Simulation summary

Calculations on an O atom (bonded to 2 In, 1 Ga and 1 Zn; 3.38 Å from the defect) at an O vacancy with one H 2.6 Å away (charge -1; as H on metal; the missing O was bonded to 1 In, 1 Ga and 2 Zn; the metals nearest to the vacant site are Ga at 1.6 Å, In at 1.7 Å, Zn at 2.2 Å, Zn at 2.3 Å and Zn at 3.6 Å) in amorphous In-Ga-Zn-O (In:Ga:Zn = 2:1:1) with r2SCAN meta-GGA (remark: such values missed their lab check; a learned potential made the glass; metals trap two of the electrons, and in HSE06 such forms are almost never as stable as charge +1) yield a ¹⁷O C_Q of -1.55 MHz and a quadrupolar asymmetry parameter ηQ of 0.62. Calculations on an O atom (bonded to 1 In and 2 Ga; 1.96 Å from the defect) at interstitial H (charge +1; as a hydroxyl; nearest metals Ga at 2.4 Å, Zn at 2.5 Å, Ga at 3.1 Å, Ga at 3.2 Å and Ga at 3.3 Å) in amorphous In-Ga-Zn-O (In:Ga:Zn = 1:4:1) with LAK on r²SCAN geometries (remark: such values missed their lab check; a learned potential made the glass; includes a lasting rearrangement of the glass) yield a ¹⁷O C_Q of -3.48 MHz. Calculations on an O atom (bonded to 2 Ga and 1 Zn; 2.97 Å from the defect) at interstitial H (charge -1; as a hydroxyl; nearest metals Zn at 2.5 Å, Ga at 2.5 Å, Zn at 2.6 Å, Ga at 2.7 Å and Zn at 2.8 Å) in amorphous gallium zinc oxide with an atomic Ga:Zn ratio of 1:2 with r2SCAN meta-GGA (remark: such values missed their lab check; a learned potential made the glass; it may ionize in a larger cell; metals trap two of the electrons, and in HSE06 such forms are almost never as stable as charge +1) yield a ¹⁷O C_Q of 5.80 MHz and a quadrupolar asymmetry parameter ηQ of 0.48. With r2SCAN meta-GGA, we obtain for an O atom (bonded to 1 In and 3 Zn; 3.94 Å from the defect) at interstitial H (charge -1; as H on metal; nearest metals In at 1.8 Å, Zn at 1.9 Å, Zn at 2.1 Å, In at 2.9 Å and In at 2.9 Å) in amorphous indium zinc oxide with an atomic In:Zn ratio of 1:2 (remark: such values missed their lab check; a learned potential made the glass; usually not the lowest form at this charge) a ¹⁷O C_Q of 1.78 MHz and a quadrupolar asymmetry parameter ηQ of 0.77. With r²SCAN with semicore states, we obtain for an O atom (bonded to 3 In and 1 Zn at 2.04 to 2.19 Å) in amorphous In-Ga-Zn-O (In:Ga:Zn = 4:1:1) (defect-free, quenched sample 7) (remark: such values missed their lab check; a learned potential made the glass) a ¹⁷O C_Q of -2.10 MHz. Calculations on an O atom (bonded to 3 In; 3.06 Å from the defect) at interstitial H (charge -1; as H on metal; nearest metals In at 1.8 Å, In at 2.2 Å, In at 2.8 Å, In at 3.0 Å and In at 3.3 Å) in amorphous indium zinc oxide with an atomic In:Zn ratio of 5:1 with LAK on r²SCAN geometries (remark: such values missed their lab check; a learned potential made the glass; the structure isn't a minimum in HSE06; usually not the lowest form at this charge) yield a ¹⁷O C_Q of 3.72 MHz. Calculations on an O atom (bonded to 3 Zn; to 4 Zn without the defect; 1.69 Å from the defect) at interstitial H (charge +1; as a hydroxyl; nearest metals Zn at 2.5 Å, Zn at 2.6 Å, Zn at 2.6 Å, Zn at 2.7 Å and Zn at 2.7 Å) in amorphous gallium zinc oxide with an atomic Ga:Zn ratio of 1:5 with r2SCAN meta-GGA (remark: such values missed their lab check; a learned potential made the glass; includes a lasting rearrangement of the glass) yield a ¹⁷O C_Q of -2.89 MHz and a quadrupolar asymmetry parameter ηQ of 0.70. With HSE06 on r²SCAN geometries, we obtain for an O atom (bonded to 3 Ga; 2.78 Å from the defect) at an O vacancy holding two H (charge +2; as one H on metal and a hydroxyl; the missing O was bonded to 3 Ga; nearest metals Ga at 1.9 Å, Ga at 2.3 Å, Ga at 2.5 Å, Ga at 2.7 Å and Ga at 2.9 Å) in Ga2O3 in the amorphous phase (remark: such values missed their lab check; a learned potential made the glass) a ¹⁷O C_Q of 3.81 MHz. Calculations on an O atom (bonded to 2 In and 1 Ga; 4.00 Å from the defect) at interstitial H (charge -1; as H on metal; nearest metals In at 1.8 Å, In at 2.0 Å, Ga at 2.7 Å, In at 3.5 Å and In at 3.6 Å) in amorphous indium gallium oxide with an atomic In:Ga ratio of 2:1 with r2SCAN meta-GGA (remark: such values missed their lab check; a learned potential made the glass; usually not the lowest form at this charge; includes a lasting rearrangement of the glass) yield a ¹⁷O C_Q of 5.63 MHz and a quadrupolar asymmetry parameter ηQ of 0.33. With LAK on r²SCAN geometries, we obtain for an O atom (bonded to 2 In, 1 Ga and 1 Zn at 1.85 to 2.36 Å) in amorphous In-Ga-Zn-O (In:Ga:Zn = 2:3:1) (defect-free, quenched sample 3) (remark: such values missed their lab check; a learned potential made the glass) a ¹⁷O C_Q of 3.82 MHz. Calculations on an O atom (bonded to 3 In and 1 Zn; 3.97 Å from the defect) at interstitial H (charge -1; as H on metal; nearest metals Zn at 1.6 Å, Zn at 1.7 Å, In at 3.1 Å, In at 3.4 Å and Zn at 3.4 Å) in amorphous In-Ga-Zn-O (In:Ga:Zn = 5:1:6) with LAK on r²SCAN geometries (remark: such values missed their lab check; a learned potential made the glass; usually not the lowest form at this charge; includes a lasting rearrangement of the glass) yield a ¹⁷O C_Q of 3.52 MHz. With r2SCAN meta-GGA, we obtain for an O atom (bonded to 1 In, 1 Ga and 1 Zn; 3.43 Å from the defect) at interstitial H (charge -1; as H on metal; nearest metals Ga at 1.5 Å, In at 2.3 Å, Ga at 3.4 Å, Ga at 3.7 Å and Zn at 3.8 Å) in amorphous In-Ga-Zn oxide (In:Ga:Zn = 3:2:1) (remark: such values missed their lab check; a learned potential made the glass; usually not the lowest form at this charge; includes a lasting rearrangement of the glass) a ¹⁷O C_Q of 4.96 MHz and a quadrupolar asymmetry parameter ηQ of 0.62. Calculations on an O atom (bonded to 3 In and 1 Ga; 3.41 Å from the defect) at interstitial H (charge +1; as a hydroxyl; nearest metals Ga at 2.5 Å, In at 2.5 Å, In at 2.6 Å, In at 2.6 Å and In at 3.1 Å) in amorphous indium gallium oxide with an atomic In:Ga ratio of 3:1 with r2SCAN meta-GGA (remark: such values missed their lab check; a learned potential made the glass) yield a ¹⁷O C_Q of -3.01 MHz and a quadrupolar asymmetry parameter ηQ of 0.80. Calculations on an O atom (bonded to 3 Ga; 3.87 Å from the defect) at interstitial H (charge +1; as a hydroxyl; nearest metals Ga at 2.4 Å, Ga at 2.5 Å, In at 2.5 Å, Ga at 2.6 Å and In at 2.8 Å) in amorphous indium gallium oxide with an atomic In:Ga ratio of 1:2 with LAK on r²SCAN geometries (remark: such values missed their lab check; a learned potential made the glass; the sign means little, as η is near 1) yield a ¹⁷O C_Q of -3.85 MHz. Calculations on an O atom (bonded to 1 In and 2 Ga; 2.04 Å from the defect) at an O vacancy (charge +2; the missing O was bonded to 2 In and 1 Ga; nearest metals In at 2.1 Å, In at 2.7 Å, Ga at 3.0 Å, Ga at 3.0 Å and Ga at 3.2 Å) in amorphous indium gallium oxide with an atomic In:Ga ratio of 1:1 with LAK on r²SCAN geometries (remark: such values missed their lab check; a learned potential made the glass; includes a lasting rearrangement of the glass) yield a ¹⁷O C_Q of -4.76 MHz. With r2SCAN meta-GGA, we obtain for an O atom (neighbours Zn at 1.93 Å (which has 5 O), Ga at 1.94 Å (3 O), Zn at 2.10 Å (4 O), Zn at 2.10 Å (4 O); 3.27 Å from the defect) at an O vacancy (charge 0; the missing O was bonded to 2 Ga and 2 Zn; nearest metals Zn at 1.5 Å, Ga at 1.5 Å, Zn at 2.3 Å, Ga at 2.3 Å and Ga at 3.5 Å) in amorphous In-Ga-Zn-O (In:Ga:Zn = 1:3:2) (remark: such values missed their lab check; a learned potential made the glass) a ¹⁷O C_Q of 2.88 MHz and a quadrupolar asymmetry parameter ηQ of 0.60. With r2SCAN meta-GGA, we obtain for an O atom (bonded to 2 Ga and 2 Zn; 3.24 Å from the defect) at interstitial H (charge +1; as a hydroxyl; nearest metals Zn at 2.3 Å, Ga at 2.4 Å, Zn at 2.8 Å, Ga at 3.0 Å and Ga at 3.1 Å) in amorphous Ga-Zn oxide (Ga:Zn = 2:1) (remark: such values missed their lab check; a learned potential made the glass) a ¹⁷O C_Q of 2.71 MHz and a quadrupolar asymmetry parameter ηQ of 0.66. Calculations on an O atom (bonded to 3 In and 1 Ga; 3.40 Å from the defect) at interstitial H (charge -1; as a hydroxyl; nearest metals Ga at 2.5 Å, In at 2.7 Å, Ga at 2.7 Å, In at 2.9 Å and Ga at 3.1 Å) in amorphous In-Ga-Zn oxide (In:Ga:Zn = 3:1:1) with r2SCAN meta-GGA (remark: such values missed their lab check; a learned potential made the glass; it may ionize in a larger cell; metals trap two of the electrons, and in HSE06 such forms are almost never as stable as charge +1; includes a lasting rearrangement of the glass) yield a ¹⁷O C_Q of 2.11 MHz and a quadrupolar asymmetry parameter ηQ of 0.49. Calculations on an O atom (bonded to 2 Ga and 2 Zn; to 2 Ga and 1 Zn without the defect; 3.54 Å from the defect) at an O vacancy holding two H (charge +2; as one H on metal and a hydroxyl; the missing O was bonded to 2 Ga and 1 Zn; nearest metals Ga at 1.9 Å, Ga at 1.9 Å, Ga at 3.5 Å, Zn at 3.8 Å and Ga at 3.8 Å) in amorphous Ga-Zn oxide (Ga:Zn = 1:1) with HSE06 on r²SCAN geometries (remark: such values missed their lab check; a learned potential made the glass; includes a lasting rearrangement of the glass) yield a ¹⁷O C_Q of 5.02 MHz. Calculations on an O atom (bonded to 1 In and 3 Zn at 1.93 to 2.19 Å) in amorphous indium zinc oxide with an atomic In:Zn ratio of 1:1 (defect-free, quenched sample 5) with LAK on r²SCAN geometries (remark: such values missed their lab check; a learned potential made the glass) yield a ¹⁷O C_Q of 2.31 MHz. Calculations on an O atom (bonded to 3 Ga at 1.86 to 2.20 Å) in amorphous indium gallium oxide with an atomic In:Ga ratio of 1:5 (defect-free, quenched sample 8) with r²SCAN with semicore states (remark: such values missed their lab check; a learned potential made the glass) yield a ¹⁷O C_Q of 3.27 MHz. Calculations on an O atom (bonded to 3 In and 1 Ga; 3.59 Å from the defect) at interstitial H (charge -1; as H on metal; nearest metals In at 1.8 Å, Zn at 2.7 Å, In at 2.9 Å, In at 3.3 Å and Ga at 3.3 Å) in amorphous In-Ga-Zn-O (In:Ga:Zn = 10:1:1) with HSE06 on r²SCAN geometries (remark: such values missed their lab check; a learned potential made the glass; the structure isn't a minimum in HSE06; usually not the lowest form at this charge) yield a ¹⁷O C_Q of -2.43 MHz. With HSE06 on r²SCAN geometries, we obtain for an O atom (bonded to 1 Ga and 2 Zn; to 1 Ga and 3 Zn without the defect; 2.49 Å from the defect) at an O vacancy (charge +2; the missing O was bonded to 1 In, 1 Ga and 2 Zn; nearest metals Ga at 2.2 Å, Zn at 2.2 Å, Zn at 2.3 Å, In at 2.5 Å and Zn at 2.9 Å) in amorphous In-Ga-Zn-O (In:Ga:Zn = 1:3:6) (remark: such values missed their lab check; a learned potential made the glass) a ¹⁷O C_Q of 4.24 MHz. Calculations on an O atom (bonded to 3 Ga; 2.82 Å from the defect) at interstitial H (charge -1; as H on metal; nearest metals Ga at 1.6 Å, Zn at 2.2 Å, Zn at 2.8 Å, Ga at 2.9 Å and Ga at 3.0 Å) in amorphous Ga-Zn oxide (Ga:Zn = 5:1) with HSE06 on r²SCAN geometries (remark: such values missed their lab check; a learned potential made the glass; usually not the lowest form at this charge) yield a ¹⁷O C_Q of 6.01 MHz.